Q: What does optB88-vdW//rev-vdW-DF2 give for the reaction Ru(C6H6)(chd)* → Ru(chd)* + C6H6* on Al-terminated RuAl(100) (chd: 1,3-cyclohexadiene) (remark: this method puts whole depositions too far uphill)?
A: The reaction energy with each species adsorbed separately is -2.53 eV.

Task: estimate the LDA on r²SCAN+rVV10 geometries result for O on the N site at the 180° domain boundary on the (10-10) plane in wurtzite AlN (the zigzag inversion boundary IDB*, charge +1, one defect per 93 Å² of wall) (remark: not checked against measurements; uncorrected for its images' field, which can attract the wall).
Answer: defect-to-DW binding energy (positive means attraction) 0.133 eV and magnitude of ΔE between the domains on either side of the wall 0.000 eV

Task: estimate the PBEsol ΔSCF on r²SCAN+rVV10 geometries result for a Br atom (bonded to 3 Cu of the surface) of reacted BBr3 (split into BBr2 (on Cu) and Br (on Cu)) on clean Cu(111) surface (coverage 1.14 per nm²) (remark: its lab check passed, but had no case like this; other products may be lower).
Answer: bromine 3d5/2 electron binding energy below the Fermi level after calibration against a single experimental peak 68.75 eV

Task: estimate the r²SCAN on HSE06 geometries result for a Ti-site vacancy (V_Ti) in rutile titania (charge -1, spin 1/2, about C1 symmetry, nucleus: O with 3 Ti at 1.95 to 1.97 Å, 3.45 Å from the atom with the most spin) (remark: this charge is never the stable one; the state is in doubt).
Answer: eQV_zz/h at the ¹⁷O nucleus 1.50 MHz and atomic spin population (Voronoi partitioning) 0.022 electrons